Computed values

We ran BEEF-vdW on a Ge-for-In substitution in InZn2LaMg (I-4m2) (substitution level 1/5) and found that its ΔE_sub is -0.18 eV. We ran HSE12s on the neutral H interstitial in Ti5Ba2O9 (P4/mmm) (32-atom simulation cell) and found that its near-Fermi-level density of states (DOS, window half-width ≈ 0.4 eV) is 0.214 states/eV per atom. When Sn2Nb2Te5SSe2 (Cm) is calculated with r2SCAN+rVV10, the near-Fermi-level density of states (DOS, window half-width ≈ 0.4 eV) is 0.479 states/eV per atom and the energy of mixing ΔE_mix (reference states: NbSnS3Se and NbSnTe3Se, both in space group Pm) is 13.99 meV atom⁻¹. When a neutral Mg-on-Co antisite defect (site 2 of 3) in Co9Mg2Ca (R-3m) (36-atom simulation cell) is calculated with DFT (r2SCAN), the near-Fermi-level density of states (DOS, window half-width ≈ 0.4 eV) is 0.771 states/eV per atom, the electron spin polarization in an energy window around EF is -62.47 %, the total spin moment ms of the cell is 41.73 μ_B and the maximum spin magnetic moment on a single atom is 1.887 μ_B. When Sn substituting for Ta in Ta2O5 (Cmmm) (25% Sn) is calculated with DFT (PBEsol) (remark: doubtful), the total spin moment ms of the cell is 0.439 μ_B and the maximum spin magnetic moment on a single atom is 0.068 μ_B. When the (101) Ru5ZrSc4 surface (P4/mmm) (12.5 Å thick film) is calculated with HSEsol, the near-Fermi-level density of states (DOS, window half-width ≈ 0.2 eV) is 0.536 states/eV per atom. We ran HISS on CaWO4 (C2/c) and found that its calculated widest band gap in the vicinity of the Fermi level is 6.702 eV and its calculated occupied-unoccupied gap is 6.702 eV. When a Pd-for-Rh substitution (site 2 of 3) in AgRh4La2As3 (C222) (substitution level 1/12) is calculated with DFT (r2SCAN), the ΔE_sub is 0.38 eV.